PET-OMat-S (machine-learned potential) gives monoclinic Fe3Pt2Ni (#12) a shear modulus (Hill average) of 79.74 GPa, a Young's modulus (Hill average) of 208.4 GPa, a Poisson's ratio (Hill average) of 0.307, a longitudinal speed of sound in a polycrystal of 4.711 km/s, a transverse speed of sound in a polycrystal of 2.487 km/s and an elastic Debye temperature of 350.0 K. WC predicts that In(Ga) in monoclinic CsGaSe2 (#15) (1 out of 8) (remark: doubtful: it includes the strain energy of another functional's geometry) has a substitution energy of 0.33 eV. DFT (r2SCAN) predicts that UTi2O6 (C2/m) has a net magnetic moment of 0.22 μB/atom. hybrid DFT (HSE06) gives the (100) surface of InP (P42/mnm) (7.2 Å film) a surface energy of 0.45 J/m2. As measured, InP (F-43m) has a surface energy of 0.86 J/m² (single crystal, (110) face, indentation bend fracture). DFT (PBEsol) gives Cu(Co) in rhombohedral CoSnF6 (#148) (1 out of 4) a net spin moment of the cell of 10 μB and a largest spin moment on one atom of 2.698 μB. optB88-vdW gives Au(Rh) in orthorhombic NbRhSi (#62) (1 out of 8) a density of states within about 0.4 eV of the Fermi level of 0.455 states/eV per atom. r2SCAN+D3(BJ)-ATM predicts that Re(Zn) in stannite-type Cu2ZnGeS4 (1 out of 5) has a substitution energy of 3.72 eV. rev-vdW-DF2 predicts that monoclinic Ir2I5Br (#8) has an energy of mixing from IrI3 and IrBr3 in the C2/m structure of 5.977 meV/atom. DFT (r2SCAN) gives Br(I) in orthorhombic BiSeI (#62) (1 out of 8) a substitution energy of -0.35 eV. PET-OMat-S (machine-learned potential) gives Mg(Pt)^{×} in tetragonal MgPt2Ga (#123) (32-atom simulation cell, with respect to the elemental phases) a formation energy of 1.18 eV. hybrid DFT (HSE06) predicts that V(Pt)^{×} (7-fold site) in monoclinic Ca3Pt7Zn2 (#12) (36-atom simulation cell, with respect to the elemental phases) (remark: doubtful: it includes the strain energy of another functional's geometry) has a formation energy of 2.08 eV. hybrid DFT (HSE06) gives Bi substituting for Ge in thortveitite-type Sc2Ge2O7 (C2/m) (1 in 6) a computed widest gap near the Fermi level of 2.513 eV, a computed gap between filled and empty levels of 1.717 eV, a net spin moment of the cell of 1 μB and a largest spin moment on one atom of 0.245 μB. r2SCAN+rVV10 predicts that Ru(Pt)^{×} in tetragonal Sc3RuPt2 (#123) (24-atom simulation cell, with respect to the elemental phases) (remark: doubtful: it includes the strain energy of another functional's geometry) has a formation energy of 1.22 eV. MACE-MPA-0 (machine-learned potential) predicts that monoclinic RbSbO2(001) surface (#15) (film 4.7 angstroms in thickness) has a surface energy of 0.21 J/m2. DFT (PBEsol) predicts that Zr(Ti) in tetragonal Ti2ZnSn (#139) (1 out of 18) has a substitution energy of -0.05 eV. rev-vdW-DF2 gives trigonal Ta6CoSn2 (#157) a density of states within about 0.4 eV of the Fermi level of 0.645 states/eV per atom.